Computed values

## NiO2F2 [#2], uniaxially strained by +1.2% along [010]
r²SCAN+rVV10 results
theoretical direct band gap: 1.044 eV

## SnGe2N4 [Imma]
PBEsol results
theoretical direct band gap: 0.725 eV

## K2TeBr4I2 [#87], +3% (001) biaxial strain, out-of-plane dimension fixed
TPSSh results
theoretical direct band gap: 2.792 eV

## ZnCdGa4O8 [#12], shear strain of +3.6% between the [001] and [010] directions
evGW0@r²SCAN results
theoretical direct band gap: 2.934 eV